DFT results

Crystal; Symmetry; Functional; Total magnetic moment per atom [μ_B/atom]
MnMoN; P4/nmm, #129; r2SCAN; 0.00
CaCoO5Te; C2/c, #15; r2SCAN+U; 0.00
BaLiP; P63/mmc, #194; HSEsol; 0.00
AgGaV2Zn4; P4/mmm, #123; r2SCAN+rVV10; 0.00